When C28H12F4N4O2S2 (P-1) (at 1 GPa) is calculated with r2SCAN+D3(BJ), the frequency of the lowest Γ-point optical mode (negative values denote imaginary frequencies) is 57.15 cm⁻¹.